Computed values

Formula, Symmetry, Case, Functional, Shortest Au···Au pair distance d_min [Å]
orthorhombic Ag11AuSn4, "Pmmm, no. 47", middle pair, r²SCAN, 4.196
SrNi10Au2B6, P1, far pair, r²SCAN, 4.147
As14Au2Te19, P1, far pair, r²SCAN+rVV10, 4.924
Mg7AuC12, P1, close pair, r²SCAN, 3.131